CrPd₅As (chromium palladium arsenide) (P4/mmm) by PET-OMat-S (machine-learned potential) (remark: not the ground state) → bulk modulus 146 GPa
Hf3 O1 P1 (Cmcm) by r2SCAN → bulk modulus 181 GPa
intermetallic VWFe₄ (F4̄3m) by PET-OMat-S (machine-learned potential) → bulk modulus 173 GPa
ZnCoS₂ (zinc cobalt sulfide) (P4̄m2) by r2SCAN+rVV10 → bulk modulus 32 GPa
Hf₃Sc₃CoSb₂ (hafnium scandium cobalt antimonide) (P6̄2m) by HSE06 → bulk modulus 98 GPa
Ni2CuTi5 (Imm2), on the lattice of Ni2CuAl5 by PBEsol → bulk modulus 185 GPa
CaCoGe (calcium cobalt germanide) (Pnma), at 6 GPa by HSE06 → bulk modulus 115 GPa
MgAuF5 (P-1) by r2SCAN → bulk modulus 41 GPa